Calculated properties

Crystal; Space group; Case; Functional; Remark; Result
an O vacancy with added H near the interface of amorphous HfO2 on amorphous SiO2; -; 2.0 Å into the amorphous HfO2 from interface 1; DFT-HSE06; one site in one model; "total spin magnetisation in charge state 0 1 μB; H–Hf bond length, the shortest bond of the H atom, in charge state 0 2.089 Å; Q(H) from IAO analysis, charge state 0 -0.30 e; Hirshfeld spin moment of the Hf atom carrying the most spin, charge state 0 0.38 μB"
3C-SiC; -; point defect Co_C, +2 charge state, spin 1/2, Co relaxed to an interstitial-like position next to its vacated site; DFT-PBEsol; from a small supercell, whose images affect the defect strongly; "Co–C distance for the 2 nearest C atoms among the neighbors of Co and of its initial site 2.02 Å; interatomic distance from Co to its 3rd nearest C among the neighbours of Co and of its original site 2.05 Å; Co–Si distance for the 3 nearest Si atoms among the neighbors of Co and of its initial site 2.18 Å; d(Co–Si) for the 4th closest Si atom among the neighbours of Co and of its initial site 2.41 Å; Co–Si distance (5th to 6th nearest Si among the neighbors of Co and of its initial site) 2.43 Å; d(Co–Si) for the 7th closest Si atom among the neighbours of Co and of its initial site 3.66 Å"
La2O3(0001) (hexagonal), starting from the bare surface, with 5.8 O per square nanometre exchanged for 2 Cl apiece; -; reaction O(surface) + 2 HCl(g) → 2 Cl(surface) + H2O(g), lateral cell area of 1.20 nm²; r²SCAN+rVV10; "not checked against measurements; a rebuilt layer, which a real surface needn't reach"; "mean reaction energy between zero coverage and this coverage -2.91 eV; mean differential reaction energy over the coverage step from 3.3 per nm² to this coverage -2.71 eV"
the reaction Rh(acac)3* → Rh(acac)2* + acac* on Rh(211) precovered with 5.6 O per nm²; -; 1.78 nm² cell, acac: acetylacetonate; r²SCAN+rVV10//rev-vdW-DF2; "the same calculation in rev-vdW-DF2 missed its lab check on clean surfaces' barriers; DFT didn't follow the whole path; the slab's lower magnetic state isn't used; the clean surface's value is doubtful; it binds differently on the clean surface"; ΔETS relative to the clean surface (gas-phase reference for both) 1.78 eV
amorphous In-Ga oxide (In:Ga = 1:2); -; Ga atom (bonded to 4 O at 1.83 to 1.87 Å) (the lower in coupling of 2 such), defect-free, quenched sample 6; HSE06 on r²SCAN geometries; "such values missed their lab check; a learned potential made the glass"; ⁷¹Ga C_Q -13.6 MHz
As-substituted ZnO (P63mc, Zn-site dopant fraction 1.39%, dopant density 5.9×10²⁰ cm⁻³); -; q = 0 dopants in a periodic supercell, undoped-host r2SCAN lattice parameters, site symmetry Cs, scalar-relativistic; LAK on r²SCAN geometries; "the same calculation in HSE06 missed its lab check; another form is close in energy, and other methods may prefer it"; "Fermi level position above the VBM 2.333 eV; blue shift of the absorption edge 0.959 eV; optical effective mass of the conduction electrons 0.423 mₑ; unscreened plasma energy ħω_p 1.39 eV"
amorphous In-Ga-Zn oxide (In:Ga:Zn = 4:2:3); -; "nearest metal to an H on metal at an O vacancy holding one H (charge -1; with two electrons trapped on metals)"; LAK on r²SCAN geometries; "such values missed their lab check; a learned potential made the glass; some sites may ionize in a larger cell; some sites include a lasting rearrangement of the glass; most sites are probably less stable than at charge +1"; "average magnitude of C_Q(⁷¹Ga) over 8 such Ga sites 22.5 MHz; smallest absolute ⁷¹Ga NQCC (C_Q) across 8 sites where that atom is Ga 15.4 MHz; highest gallium-71 quadrupolar coupling magnitude C_Q across 8 sites where the atom is gallium 30.3 MHz; 1σ scatter in the magnitude of C_Q(⁷¹Ga) over 8 sites occupied by Ga 5.6 MHz"
Se-doped β-Ga2O3 (C2/m, 5.56% of O sites substituted, 3.2×10²¹ cm⁻³); -; dopants neutral and periodically arranged, site beside 3 Ga, 1 of which tetrahedral, cell fixed at undoped r2SCAN, no SOC; TASK on r²SCAN geometries; not checked against measurements; number of delocalized host-band carriers per dopant atom 0.00
the reaction RhF6* → RhF5* + F* on Al/Rh-terminated RhAl(110) precovered with 3.0 CH3CH(CH2)CH3 per nm²; -; 1.01 nm² cell; optB88-vdW//rev-vdW-DF2; "the same calculation in rev-vdW-DF2 missed its lab check on clean surfaces' barriers; further bonds break past the saddle"; energy of the activated complex relative to the reactant in the gas phase -8.22 eV
orthorhombic NiSi; Pnma, orthorhombic; random distribution of Rh on the Ni sublattice, c = 3.1/100 per lattice site, or 6% relative to Ni sites only; DFT-PBEsol; -; "density 6.21 g/cc; volumetric strain with respect to the ideal crystal with an equal number of sites (error bar of at least 0.5 percentage points) 1.2 %"
Ru(0001) with a quarter monolayer of atomic oxygen adsorbed at hcp hollows in a (2×2) arrangement; -; "surface O atom (bonded to 2 Ru, and to Mo of the adsorbate; 0.5 Å above the adsorbate-free surface's top heavy atom) beside intact adsorbed Mo(C6H6)2, adsorption density 0.99 nm⁻²"; r²SCAN+rVV10; "partly dissociated, with a bond stretched by over 18%; at best metastable, as a reacted form is lower; a bond of the surface opens"; "shortest O–Ru bond 2.08 Å; O-Ru bond length (max) 2.12 Å; r(O_surf–Mo_ads) 1.96 Å"
polar orthorhombic (Pca21) HfO2 with La on 6.25% of the cation sites and compensating vacancies on 1.56% of the O sites; -; (001) film at -1% biaxial strain, one quasi-random Hf30La2O63 cell, lowest unconstrained path found for polarization reversal in 32 formula units; HSE06 on r²SCAN+rVV10 geometries; -; computed energy gap (at the transition state) 5.06 eV
antipolar orthorhombic Pbca ZrO2 with a scandium cation fraction of 12.5% and a compensating oxygen-vacancy concentration of 3.12% of O sites; -; on a (001) polar-phase template at 0% epitaxial strain, in its own energetically favored orientation, one Zr28Sc4O62 quasirandom configuration; r²SCAN+rVV10; -; "Bader charge of Sc (average) 2.12 e; Bader charge of Zr (average) 2.68 e; Bader charge of O (average) -1.35 e"
TMS-silylated amorphous SiO2 with 2.1 O-SiMe3 and 2.1 OH per nm²; -; Hf atom (bonded to 4 I, and to 2 O of the surface) of intact adsorbed HfI4, adsorption density 0.69 nm⁻²; r²SCAN+rVV10; "one small patch, and a learned potential made the glass; the surface is metastable, as it has a lower form"; "shortest Hf–I bond 2.70 Å; Hf-I bond length (max) 2.80 Å; shortest Hf–O_surf bond distance 2.30 Å; longest adsorbate–surface Hf–O bond 2.39 Å; z coordinate relative to the highest non-hydrogen atom of the slab without adsorbate -1.4 Å"
unmodified aluminum (111); -; ordered monolayer of the carboxylic acid C12H24O2 (R-COOH → RCOO* + ½ H2, R = undecyl), 1-molecule cell, 4.84 molecules/nm²; optB88-vdW on rev-vdW-DF2 geometries; "this kind of calculation missed its lab check; such changes were mostly too negative; noisy by about 0.05 eV; a thicker slab binds a little more weakly"; work function change upon coating -1.64 eV
the aqueous oxidation of the Si-Si bond of SiF3-SiH2BH3⁻ (a cluster model of boron-doped silicon) by peracetic acid; -; 3 further explicit waters, etchant at 1 mol/L, multistep oxidation; r²SCAN-D4/SMD//B3LYP-D4; this method missed its lab check; "Gibbs energy of activation at 25 °C taken as the largest increase from the reactants or any preceding minimum 35.2 kJ mol⁻¹; per-bond log10 TST rate (rate in s⁻¹) for 1 M etchant at T = 25 °C 6.6"
polar orthorhombic (Pca21) ZrO2 with Ba on 6.25% of the cation sites and Ta on 12.5% of the cation sites; -; stress-free, one quasi-random Zr26Ta4Ba2O64 cell, lowest unconstrained path found for polarization reversal in 32 formula units; r²SCAN+rVV10; -; "V‡ per cation site 35.04 Å3; computed energy gap (at the transition state) 3.98 eV"
Zn2SnO4 (P4122) with Ce on 3.12% of the Zn sites (7.7×10²⁰ cm⁻³); -; periodic array of neutral dopants, site beside 4 O, at the undoped r2SCAN lattice, no spin-orbit coupling; TASK on r²SCAN geometries; "not checked against measurements; the relaxation didn't fully converge"; "mean energy of the lowest majority-spin Ce f level in the conduction band (above the valence band edge) 3.55 eV; bottom of the lowest majority-spin Ce f level in the conduction band (above the valence band edge) 3.55 eV; top of the lowest majority-spin Ce f level in the conduction band (above the valence band edge) 3.55 eV; filling of the lowest majority-spin Ce f level in the conduction band 98 %; share on Ce of the lowest majority-spin Ce f level in the conduction band 99 %"
trigonal Ta2C; P-3m1, trigonal; interstitial Fe (Fe_i) diffusion; optB86b-vdW on r²SCAN geometries; -; m_Fe, lowest-energy state 0.93 μB
reaction Cu(dmap)2* → Cu(dmap)* + dmap* on Al-terminated θ-CuAl2(001) precovered with 2.7 CH3CH(CH2)CH3 per nm²; -; 1.83 nm² cell, dmap: 1-dimethylamino-2-propoxide; optB88-vdW//rev-vdW-DF2; "the same calculation in rev-vdW-DF2 missed its lab check on clean surfaces' barriers; the surface itself rearranges; the layer rearranges into a higher form than its reference, and a lower one may exist; the search may have missed a lower arrangement of the layer"; activation energy (Ea) relative to the adsorbed reactant state 0.02 eV
O-transfer step from adsorbed CH3C(N)NCH2O to the Cu(111) surface, CH3C(N)NCH2O* → CH3C(N)NCH2* + O*; -; -; rev-vdW-DF2; not checked against measurements; reaction energy with each species adsorbed separately 0.56 eV
bixbyite In2O3; -; (v_In–Ti_In) defect complex, -2 charge state, at the In site coordinated by 6 O (2.18 Å) and the one coordinated by 6 O (2.13–2.23 Å); DFT-r2SCAN; such values missed their lab check; "initial-state O 1s core-level binding-energy shift relative to the perfect crystal (single atom 1.5 Å from the defect center, lower value of the 2 inequivalent sites at that distance) -1.05 eV; O 1s BE(defective) − BE(pristine), initial state only, single atom, higher-valued of 2 kinds of site at 1.5 Å from the defect centre -0.79 eV; O 1s BE shift vs. the defect-free crystal in the initial-state approximation (single atom 2.8 Å from the defect centre, 3rd highest in value of 3 environments at this distance) -1.45 eV; O 1s BE shift vs. defect-free bulk in the initial-state approximation (single atom 2.8 Å from the defect centre, 2nd highest in value of 3 environments at this distance) -0.74 eV; initial-state O 1s BE shift vs. pristine bulk (one atom at 2.8 Å from the defect center, highest-valued of 3 distinct environments there) -0.60 eV; initial-state O 1s BE shift vs. pristine bulk (one atom, 3.0 Å from defect center) -1.49 eV"
TiN(001)/amorphous SiO2/TiN(001) with an excess of 1.7 O atoms nm⁻²; -; "N atom (bonded to 4 Ti at 1.95 to 2.08 Å; 2.2 Å from the defect's centre; in the electrode's outer plane) at a Ti vacancy (in the electrode's outer plane) in a stack"; PBEsol ΔSCF on r²SCAN geometries; "atoms' shifts narrowly missed their lab check; one small model of the interface"; "N 1s core-level shift (CLS) referenced to the same atom in the defect-free cell -0.67 eV; initial-state part of the defect-induced N 1s BE shift (same atom, with vs. without the defect) -0.62 eV; final-state term of ΔEB(N 1s) relative to the same atom in the defect-free model -0.05 eV"
a-InZnO (In:Zn = 5:1); -; "In atom (neighbours O at 2.18, 2.24, 2.28, 2.34, 2.39 and 2.54 Å; H at 1.82 Å; nearest metal In at 3.26 Å; 1.82 Å from the defect) at an O vacancy with one H 2.3 Å away (charge 0; as H on metal; the missing O was bonded to 3 In; the metals nearest to the vacant site are In at 1.9 Å, In at 2.1 Å, In at 2.2 Å, In at 2.9 Å and In at 3.3 Å)"; HSE06 on r²SCAN geometries; "not checked against measurements; a learned potential made the glass; it may ionize in a larger cell; this method's Ga and In couplings were 30 to 70% too small in two measured radicals; the isotropic part lacks core polarization; this form is never the stable one in HSE06"; "isotropic ¹¹⁵In HFCC 198 MHz; smallest-magnitude principal value of the ¹¹⁵In hyperfine tensor 189 MHz; principal value of A(¹¹⁵In) with the second-largest magnitude 190 MHz; A_max(¹¹⁵In) (hyperfine principal value of largest magnitude) 216 MHz"